First-principles data

Boltzmann equation in the hybrid HSE06, with Sr's mass set to 24.3 gives cubic ZrSr$_{6}$O$_{8}$ (space group Fm-3m) (temperature: 600, mass of: Sr, mass: 24.3) a κ$_{C}$/(κ$_{P}$ + κ$_{C}$) at T = 600 K (phonon BTE, HSE06, mass substitution on one element) of 23.20 %, a Γ$_{4ph}$/Γ$_{total}$ of heat-carrying modes (600 K, BTE, HSE06, modified mass for one element) of 10.0 %, a phonon mean free path at 50% cumulative lattice thermal conductivity at 600 K (BTE, HSE06, one element's mass changed) of 14.0 nm, a HSE06 phonon BTE thermal conductivity in the a direction at 600 K with a modified mass for one atomic species of 3.13 W/(m K), a κ$_{L}$ along b at 600 K (BTE, HSE06, one element's mass modified) of 3.13 W/(m K) and a c-axis lattice thermal conductivity κ$_{l}$ at T = 600 K from Boltzmann transport with the HSE06 hybrid functional and a modified mass for one element of 3.13 W/(m K).